We ran DD-r²SCAN on B on Ge's site next to a vacancy of Si in zinc-blende SiGe (F-43m) (an ordered alloy, in its lowest form at each charge) (remark: not checked against measurements) and found that its relaxation volume for q = +1, E_F at the VBM is -18.6 Å^3, its relaxation volume in charge state +1 with the Fermi level at the conduction band minimum is -21.2 Å^3, its ∂E^f/∂ε_biax, (001) plane, tensile ε > 0, q = +1, E_F = VBM is 130 meV/%, its rate of change of the formation energy with uniaxial-stress tensile strain along [110], q = +1, Fermi energy at the valence band edge, lowest value over orientations is 13 meV/% and its strain coefficient of the formation energy (tension positive) for uniaxial loading along [110] with free lateral relaxation, most positive over orientations, charge +1, Fermi level at E_V is 113 meV/%.
We ran DFT-HSE06 on a Si_Hf center in ordered Hf0.5Zr0.5O2 (Pc) (alloy with ordered site occupancies, energetically preferred defect structure taken separately for each charge) (remark: not checked against measurements) and found that its relaxation volume for q = -1, E_F at the VBM is 3.2 Å^3 and its relaxation volume in charge state -1 with the Fermi level at the conduction band minimum is 1.5 Å^3.
When Be on Si's site in 3C-SiC (F-43m) (in its lowest form at each charge) is calculated with DFT-r2SCAN (remark: the spin is unsure; not checked against measurements), the defect relaxation volume for q = 0 is -0.5 Å^3, the minimum dE_f/dε over defect orientations for biaxial tensile strain in the (001) plane, charge state 0 is -22 meV/%, the maximum dE_f/dε over defect orientations for biaxial tensile strain in the (001) plane, charge state 0 is 24 meV/%, the rate of change of the formation energy with uniaxial-stress tensile strain along [110], q = 0, lowest value over orientations is -32 meV/% and the dE_f/dε for uniaxial stress ∥ [110] (ε > 0 in tension, q = 0, max. over orientations) is 13 meV/%.
When yttrium antisite on the aluminum site paired with aluminum interstitial in Al2Y (Fd-3m) (lowest-energy configuration found) is calculated with DFT-r2SCAN, the defect relaxation volume (96-site supercell) is 44.3 Å^3.
We ran DFT-PBEsol on a Co_i center in InGaZnO4 (P2/m) (cation-ordered cell, lowest-energy image of the migration path) (remark: a rival form or path lies close; not checked against measurements) and found that its relaxation volume for q = +2, E_F at the VBM is 19.4 Å^3 and its relaxation volume in charge state +2 with the Fermi level at the conduction band minimum is 26.0 Å^3.
We ran DFT-r2SCAN on a Pd_Si center in Si (charge-state-specific ground-state geometry) and found that its relaxation volume for q = +2, E_F at the VBM is -0.3 Å^3, its relaxation volume in charge state +2 with the Fermi level at the conduction band minimum is -5.9 Å^3, its ∂E^f/∂ε_biax, (001) plane, tensile ε > 0, q = +2, E_F = VBM is 2 meV/% and its strain derivative of the defect formation energy under uniaxial tension along [110], charge state +2, Fermi level at the VBM is 1 meV/%.
We ran DFT-r2SCAN on interstitial I in Rh (Fm-3m) (most stable site, I next to 6 Rh) (remark: rough, from a coarse k-mesh) and found that its Ω_rel is 35.2 Å^3.
We ran DFT-PBEsol on the Ru_Ti–V_Ti center in C54-TiSi2 (at the global minimum of its migration energy profile) (remark: a rival form or path lies close; not checked against measurements) and found that its Ω_rel is -9.5 Å^3.
When a Mg_Ag center in Ag is calculated with RPBE (remark: the same calculation in PBEsol missed its lab check), the Ω_rel is 0.4 Å^3, the rate of change of formation energy with (111) in-plane biaxial tensile strain is -2 meV/% and the ∂E_form/∂ε for [100] uniaxial loading with free lateral relaxation, tensile strain positive is 0 meV/%.
We ran DFT-HSE06 on Si on Al's site next to interstitial H in zinc-blende AlAs (F-43m) (in its lowest form at each charge) (remark: the pair may not be bound; not checked against measurements) and found that its relaxation volume for q = +2, E_F at the VBM is 7.1 Å^3, its relaxation volume in charge state +2 with the Fermi level at the conduction band minimum is 0.4 Å^3, its min. slope of formation energy vs. (001) biaxial tensile strain across orientational variants of the defect, q = +2, E_F = VBM is -51 meV/%, its largest (most positive) strain derivative of the formation energy among defect orientations, (001) biaxial tension, charge state +2, Fermi level at the valence band maximum is -27 meV/%, its rate of change of the formation energy with uniaxial-stress tensile strain along [110], q = +2, Fermi energy at the valence band edge, lowest value over orientations is -42 meV/% and its strain coefficient of the formation energy (tension positive) for uniaxial loading along [110] with free lateral relaxation, most positive over orientations, charge +2, Fermi level at E_V is -6 meV/%.
When a V_Al center in Al3Lu (Pm-3m) is calculated with DFT-r2SCAN, the defect relaxation volume (108-site supercell) is 0.5 Å^3.
We ran DFT-r2SCAN on a Ge_Hf center in hafnon (HfSiO4) (charge-state-specific ground-state geometry) (remark: not checked against measurements) and found that its relaxation volume for q = -2, E_F at the VBM is 11.4 Å^3, its relaxation volume in charge state -2 with the Fermi level at the conduction band minimum is 3.4 Å^3, its ∂E^f/∂ε_biax, (001) plane, tensile ε > 0, q = -2, E_F = VBM is -197 meV/% and its strain derivative of the defect formation energy under uniaxial tension along [100], charge state -2, Fermi level at the VBM is -94 meV/%.